Compound; Case; Method; Remark; Result
amorphous Ta2O5 bearing 4.7 OH groups per square nanometer; "C atom (in C8H20N2OTa; bonded to 2 H, N and C; C-N 1.47 Å, C-C 1.52 Å) of the adsorbed product of the step O-Ta(NtBu)(NEt2)2* + H2O → O-Ta(NtBu)(NEt2)(OH)* + HNEt2 (earlier: Ta(NtBu)(NEt2)3 binds at O-H and loses NEt2 as HNEt2), coverage 0.79 per nm²"; r2SCAN on r2SCAN+rVV10 geometries; "one small patch, and a learned potential made the glass; the surface is metastable, as it has a lower form; the product may have lower forms"; "ground-state partial charge on C from Bader analysis 0.41 e; C Bader charge (core-hole state, incl. hole charge) -0.73 e; increase in the adsorbate's Bader electron population with the core hole (an overestimate of the charge transfer) 0.09"
(0001)-oriented β-Si3N4 with surface concentrations of 6.0 × 10¹⁴ NH2/cm² and 6.0 × 10¹⁴ NH/cm²; "C atom (in C3NiO3; bonded to O and Ni; one of 3 alike) of the adsorbed product of the step Ni(CO)4 → Ni(CO)3* + CO, coverage 0.67 per nm²"; r2SCAN on r2SCAN+rVV10 geometries; "the product may have lower forms; less sure, as electrons probably drifted into a level that the hole pulls down"; "C Bader charge (core-hole state, incl. hole charge) 0.45 e; increase in the adsorbate's Bader electron population with the core hole (an overestimate of the charge transfer) 0.20"
clean Mo(110) surface; "C atom (bonded to H, 2 C and Ru, and to Mo of the surface; C-C 1.43 to 1.50 Å, C-Ru 2.25 Å, C-surface Mo 2.55 Å) of intact adsorbed (benzene)(1,3-cyclohexadiene)ruthenium, coverage 0.89 per nm²"; r2SCAN on r2SCAN+rVV10 geometries; partly dissociated, with a bond stretched by over 18%; "ground-state partial charge on C from Bader analysis -0.21 e; C Bader charge (core-hole state, incl. hole charge) -1.21 e; increase in the adsorbate's Bader electron population with the core hole (an overestimate of the charge transfer) 0.87"
OH-terminated α-cristobalite SiO2(101) bearing 4.9 single Si–OH groups per square nanometer; "C atom (in C2H7NOSb; bonded to 3 H and N; C-N 1.47 Å) of the adsorbed product of the step O-Sb(NMe2)2* + H2O → O-Sb(NMe2)(OH)* + HNMe2 (earlier: Sb(NMe2)3 binds at O-H and loses NMe2 as HNMe2), coverage 0.61 per nm²"; r2SCAN on r2SCAN+rVV10 geometries; the product may have lower forms; ground-state partial charge on C from Bader analysis 0.34 e
bare monoclinic-phase ZrO2 (-111) substrate; "C atom (in C12H10Co2O6; bonded to O and Co; one of 5 alike) of reacted dicobalt hexacarbonyl tert-butylacetylene (rearranged), coverage 0.75 per nm²"; r2SCAN on r2SCAN+rVV10 geometries; other products may be lower; "ground-state partial charge on C from Bader analysis 1.00 e; max–min spread in initial-state C 1s chemical shifts among like atoms 0.28 eV"
clean Ir(111) surface; C atom (bonded to 3 H and C) of intact adsorbed HNEtMe, coverage 0.98 per nm²; r2SCAN on r2SCAN+rVV10 geometries; -; "ground-state partial charge on C from Bader analysis -0.06 e; C Bader charge (core-hole state, incl. hole charge) -1.12 e; increase in the adsorbate's Bader electron population with the core hole (an overestimate of the charge transfer) 0.35"
4H-SiC; Ti_Si-C_i, 4H polytype, charge 0, on the Si site with 4 C at 1.88 to 1.89 Å and the C site with 4 Si at 1.89 Å; r²SCAN; -; "Bader charge of one C atom 1.0 Å from the defect center -1.21 e; Bader charge of one C atom 1.4 Å from the defect center -1.33 e; C Bader charge (mean of 2 atoms, 2.2 Å from defect centre) -2.54 e; Bader charge of one Si atom 2.7 Å from the defect center 2.75 e; Bader charge of one C atom 2.8 Å from the defect center -2.59 e; Si Bader charge (mean of 2 atoms, 2.8 Å from defect centre) 2.76 e"
hydroxylated α-Al2O3(0001) surface with 15.3 bridging OH groups per nm²; "C atom (bonded to H and 3 C; one of 3 alike) of intact adsorbed Al(iBu)3, coverage 0.73 per nm²"; r2SCAN on r2SCAN+rVV10 geometries; -; "ground-state partial charge on C from Bader analysis 0.07 e; C Bader charge (core-hole state, incl. hole charge) -1.05 e; increase in the adsorbate's Bader electron population with the core hole (an overestimate of the charge transfer) 0.07; max–min spread in initial-state C 1s chemical shifts among like atoms 0.08 eV"
hexagonal BN; Al_B-C_N, at the measured lattice, charge +1, atom: C with 2 B at 1.50 Å and 1 Al at 1.91 Å, part of the defect; r²SCAN; -; ground-state q_Bader(C) -1.73 e
clean InP(110) surface; C atom (bonded to O and 2 C, and to P of the surface) of intact adsorbed hexafluoroacetylacetone (enol), coverage 0.68 per nm²; r2SCAN on r2SCAN+rVV10 geometries; -; "ground-state partial charge on C from Bader analysis 0.42 e; C Bader charge (core-hole state, incl. hole charge) -0.60 e; increase in the adsorbate's Bader electron population with the core hole (an overestimate of the charge transfer) 0.62"
clean β-Ga2O3(010) surface; "C atom (bonded to 3 H and N; 2.6 Å above the adsorbate-free surface's top heavy atom; one of 5 alike) of intact adsorbed HfCp(NMe2)3, coverage 0.73 per nm²"; r2SCAN on r2SCAN+rVV10 geometries; "the surface is metastable, as it has a lower form; partly dissociated, with a bond stretched by over 18%; a bond of the surface opens"; "ground-state partial charge on C from Bader analysis 0.28 e; C Bader charge (core-hole state, incl. hole charge) -0.82 e; increase in the adsorbate's Bader electron population with the core hole (an overestimate of the charge transfer) 0.19; max–min spread in initial-state C 1s chemical shifts among like atoms 0.74 eV"